crystal & space group & method & result \\
\hline
monoclinic Cu$_2$HfSSe$_2$ & No. 12 & PET-MAD-S 1.6+D3(BJ) (machine-learned potential) & lowest optical phonon at the zone centre (negative if imaginary) 45.56 cm⁻¹ \\
monoclinic CsH$_5$K$_4$ & No. 12 & PET-OMAD-S+D3(BJ) (machine-learned potential) & lowest optical phonon at the zone centre (negative if imaginary) 43.13 cm⁻¹ \\
Cu2HgSiS4 & I-42m & DFT-r2SCAN & lowest optical phonon at the zone centre (negative if imaginary) 44.76 cm⁻¹ \\
hexagonal CNTaW & No. 187 & PET-OMAD-S (machine-learned potential) & lowest optical phonon at the zone centre (negative if imaginary) 96.13 cm⁻¹ \\
GaTaO4 & C2/m & DFT-PBEsol & lowest optical phonon at the zone centre (negative if imaginary) 98.98 cm⁻¹; mean electronic relative permittivity 4.266; long-wavelength refractive index (mean over directions) 2.065 \\
tetragonal AlPd$_2$ScSr & No. 119 & DFT-PBEsol & lowest optical phonon at the zone centre (negative if imaginary) 104.7 cm⁻¹ \\
hexagonal Ga$_4$Ge$_2$Sc$_3$ & No. 189 & PET-MAD-S 1.6 (machine-learned potential) & lowest optical phonon at the zone centre (negative if imaginary) 79.30 cm⁻¹ \\
RhNiCu2 & R-3m & DFT-PBEsol & lowest optical phonon at the zone centre (negative if imaginary) 85.33 cm⁻¹ \\
AuCu2Sn3 & P-3m1 & DFT-PBEsol & lowest optical phonon at the zone centre (negative if imaginary) 39.90 cm⁻¹ \\
hexagonal AlHfNiPd & No. 186 & PET-OMat-S (machine-learned potential) & lowest optical phonon at the zone centre (negative if imaginary) 86.60 cm⁻¹ \\
MnCo4Ni4 & I4/mmm & PET-OMat-S (machine-learned potential) & lowest optical phonon at the zone centre (negative if imaginary) 164.9 cm⁻¹ \\
tetragonal Ir$_8$W & No. 139 & DFT-PBEsol & lowest optical phonon at the zone centre (negative if imaginary) 110.1 cm⁻¹ \\
CoPtCu4 & P-3m1 & PET-OMat-S (machine-learned potential) & lowest optical phonon at the zone centre (negative if imaginary) 45.65 cm⁻¹ \\
monoclinic BeCs$_2$O$_2$ & No. 12 & MACE-MPA-0 (machine-learned potential) & lowest optical phonon at the zone centre (negative if imaginary) 52.11 cm⁻¹ \\
monoclinic Al$_3$Cu$_2$Sr$_4$ & No. 12 & PET-OMat-S (machine-learned potential) & lowest optical phonon at the zone centre (negative if imaginary) 57.31 cm⁻¹ \\
monoclinic Au$_5$Ta & No. 12 & PET-MAD-S 1.6 (machine-learned potential) & lowest optical phonon at the zone centre (negative if imaginary) 21.57 cm⁻¹ \\
InGaSe3 & C2/m & rVV10 & lowest optical phonon at the zone centre (negative if imaginary) 35.05 cm⁻¹ \\
monoclinic Cu$_2$Sc$_2$Zn$_3$ & No. 12 & PET-OMat-S (machine-learned potential) & lowest optical phonon at the zone centre (negative if imaginary) 89.76 cm⁻¹ \\
tetragonal Cu$_4$MnTe$_4$ & No. 121 & PET-OMat-S (machine-learned potential) & lowest optical phonon at the zone centre (negative if imaginary) 54.34 cm⁻¹ \\
KLiCu2Br4 & I222 & PET-MAD-S 1.6 (machine-learned potential) & lowest optical phonon at the zone centre (negative if imaginary) 25.77 cm⁻¹ \\
trigonal CHf$_4$N$_3$ & No. 164 & MACE-MPA-0 (machine-learned potential) & lowest optical phonon at the zone centre (negative if imaginary) 77.66 cm⁻¹ \\
In2Ga2S3Se3 & C2 & DFT-PBEsol & lowest optical phonon at the zone centre (negative if imaginary) 50.04 cm⁻¹ \\
RhPdZnGa & P4mm & DFT-PBEsol & lowest optical phonon at the zone centre (negative if imaginary) 111.2 cm⁻¹ \\
hexagonal AuNbSe$_2$ & No. 194 & DFT-PBEsol & lowest optical phonon at the zone centre (negative if imaginary) 25.07 cm⁻¹ \\
hexagonal CaPPt & No. 194 & SevenNet-l3i5 (machine-learned potential) & lowest optical phonon at the zone centre (negative if imaginary) 46.09 cm⁻¹ \\
monoclinic F$_8$SrY$_2$ & No. 5 & SevenNet-0 (machine-learned potential) & lowest optical phonon at the zone centre (negative if imaginary) 73.73 cm⁻¹ \\
CaAg2ZnF8 & C2/m & PET-MAD-S 1.6 (machine-learned potential) & lowest optical phonon at the zone centre (negative if imaginary) 40.14 cm⁻¹ \\
trigonal Co$_3$Ni$_2$Rh & No. 156 & DFT-r2SCAN & lowest optical phonon at the zone centre (negative if imaginary) 51.43 cm⁻¹ \\
monoclinic Al$_2$Ga$_3$N$_2$Sb$_3$ & No. 8 & DFT-PBEsol & lowest optical phonon at the zone centre (negative if imaginary) 40.72 cm⁻¹ \\
tetragonal P$_2$ScTi$_2$Zr & No. 107 & DFT-PBEsol & lowest optical phonon at the zone centre (negative if imaginary) 167.9 cm⁻¹ \\
trigonal RbSb$_2$TlZn$_2$ & No. 164 & DFT-PBEsol & lowest optical phonon at the zone centre (negative if imaginary) 38.86 cm⁻¹ \\
tetragonal C$_2$Cr$_2$MoNb & No. 99 & DFT-PBEsol & lowest optical phonon at the zone centre (negative if imaginary) 161.4 cm⁻¹ \\